First-principles data

compound, case, functional, remark, "core-level Ir 4f7/2 binding energy (from the Fermi level, calibrated to one measured line) [eV]", core-level Ir 4f7/2 binding-energy shift (relative to the substrate's own line) [eV]
bare Ir(111) surface, "surface Ir atom (bonded to H and 9 Ir, and to P of the adsorbate; 0.2 Å above the adsorbate-free surface's top heavy atom) beside reacted PH3 (split into PH2 (on Ir) and H (on Ir)), coverage 0.98 per nm²", PBEsol ΔSCF on r²SCAN+rVV10 geometries, "its lab check passed, but had no case like this; other products may be lower", 60.61, -0.20